First-principles data

Q: What does DD-PBE0 on HSE06 geometries give for Ti on Al's site next to interstitial H in wurtzite AlN [P63mc] (charge -2, spin 1, about Cs symmetry, nucleus: Al with 4 N at 1.85 to 1.90 Å, 3.13 Å from the atom with the most spin) (remark: the isotropic part lacks core polarization)?
A: The ²⁷Al isotropic hyperfine coupling constant is 7.49 MHz and the ²⁷Al dipolar hyperfine coupling b (A∥ = a_iso + 2b) is 0.37 MHz.